crystal  space group  method  remark  result
Ti4Ta2C5 (titanium tantalum carbide)  No. 12  r2SCAN meta-GGA  -  −ΔE_rxn with solid Ni 0.21 eV per Ni atom; relative mass increase Δm/m0 for the first Ni uptake step 28.7 %
CaAgSi2 (calcium silver silicide)  No. 63  r2SCAN meta-GGA  the crystal is unstable  −ΔE_rxn with solid Ni 1.72 eV per Ni atom
Ta4AlC3 (tantalum aluminum carbide)  No. 194  r2SCAN meta-GGA  the crystal is unstable  −ΔE_rxn with solid Ni 1.31 eV per Ni atom
alpha-Ta2C  P-3m1  r2SCAN meta-GGA  -  −ΔE_rxn with solid Ni 0.24 eV per Ni atom; relative mass increase Δm/m0 for the first Ni uptake step 31.4 %
ScTi9N9 (scandium titanium nitride)  No. 2  r2SCAN meta-GGA  the crystal is unstable  −ΔE_rxn with solid Ni 0.41 eV per Ni atom